formula  symmetry  case  lab value  theory  remark  result
B3CV3  Cmcm  (001) surface, t_film = 4.4 Å  -  HSEsol  -  theoretical energy band gap 0.00 eV
cubic calcium metagermanate perovskite  -  -  CaGeO3 (cubic): longitudinal speed of sound = 8.15 km/s (polycrystal, sample density 4.87 g/cm3); CaGeO3 (perovskite, Pnma): transverse speed of sound = 4.59 km/s (isotropic aggregate)  DFT-HSE06  -  aggregate compressional wave velocity V_P 8.666 km s⁻¹; aggregate shear-wave velocity V_S 5.122 km s⁻¹; Debye temperature Θ_D from the average sound velocity 774.4 K
HfSe6TaZr  -  nanosheet  -  DFT (LDA)  -  work function 5.36 eV
Ag3Al4CuLa2  C222  Ba_La, substituted fraction x = 1/6  -  DFT-HSE06  -  electronic density of states near the Fermi level (within about 0.4 eV) 0.484 states/eV per atom
ordered Ga0.25Al0.75As0.75Sb0.25  P3m1  (11-20) surface, t_film = 6.1 Å  -  DFT (LDA)  -  ionization potential 5.29 eV
Ag2Co3Cu3  P3m1  -  -  mBEEF  doubtful: it includes the strain energy of another functional's geometry  ΔE_f 0.17 eV per atom
Al4CoNi2Pt  P4mm  (110) surface, t_film = 10.2 Å  -  DFT (LDA)  -  work function 4.91 eV
LaPSc  I4/mmm  -  -  r2SCAN-L  -  electronic density of states near the Fermi level (within about 0.4 eV) 1.179 states/eV per atom
IrPtZr4  P4/mcc  (101) surface, t_film = 4.2 Å  -  PET-MAD-S 1.6 (machine-learned potential)  -  surface energy 1.74 J m-2
ordered Hf0.5Ti0.5S  Imm2  -  -  DFT-r2SCAN  -  ρ 7.503 g/cm3; mean nearest-neighbour distance 2.534 Å; average distance from Ti to its 6 nearest neighbors 2.543 Å; average distance from Hf to its 6 nearest neighbors 2.550 Å
1T-tantalum disulfide  -  I_S, 25% I-doped  -  r2SCAN+rVV10  -  electronic density of states near the Fermi level (within about 0.4 eV) 0.514 states/eV per atom
Na2Ti6O13  P-1  Zr substituting for Ti (site 2 of 3), 1 in 12  -  DFT-r2SCAN  -  a-axis lattice constant 3.746 Å; b 7.787 Å; cell length c 9.256 Å; average of the 6 shortest interatomic distances from the doping site 2.101 Å; change in cell volume per atom 1.308 %
FrNa2P  Pmmn  -  -  r2SCANh  -  theoretical energy band gap 0.88 eV
BeTe3Zn2  P3m1  (11-20) surface, t_film = 8.4 Å  -  TASK  -  ionization potential 5.54 eV
Hf3Ta3NbC7  P1  neutral Hf vacancy (site 3 of 3), 28-atom cell, from the pure elements  -  rMS-RPBEl  doubtful: it includes the strain energy of another functional's geometry  formation enthalpy 6.40 eV
Ag2Ba4Pt  C2/m  (110) surface, t_film = 9.0 Å  -  HSE12s  -  theoretical energy band gap 0.00 eV